We ran r2SCAN on the 14 non-hydroxyl O atoms (those within 4 Å of the defect) at interstitial H (charge +1; as a hydroxyl; nearest metals Ga at 2.2 Å, Ga at 2.3 Å, Ga at 2.6 Å, Ga at 2.9 Å and Ga at 2.9 Å) in amorphous Ga2O3 (remark: not checked against measurements; a learned potential made the glass; includes a lasting rearrangement of the glass; without the cell's charged background, about 0.2 eV higher per unit of positive charge) and found that its mean initial-state O 1s binding-energy shift (relative to the same atoms without the defect) is 0.12 eV.
When a Ga atom (bonded to 4 O at 1.79 to 1.93 Å) in a-In–Ga–Zn–O with cation ratio In:Ga:Zn = 1:3:6 (defect-free, melt-quenched sample 1) is calculated with LAK on r²SCAN geometries (remark: such values missed their lab check; a learned potential made the glass), the quadrupole coupling C_Q of ⁷¹Ga is 21.5 MHz.
When Hf in place of Al at the 180° domain wall on (10-10) in wurtzite AlN (the zigzag inversion boundary IDB*, at +4% biaxial strain across the polar axis, charge +1, one defect per 94 Å² of wall, wall moving held flat) is calculated with r²SCAN on r²SCAN+rVV10 geometries (remark: not checked against measurements), the barrier for the same area of wall without the defect is 2.039 eV.
When the Ge_In defect in ZB indium phosphide (defect charge of +1) is calculated with r2SCAN, the distance from Ge to P (the 4 nearest P) is 2.39 Å and the stretching force constant between Ge and P (the 4 nearest P) is 5.5 eV/Å².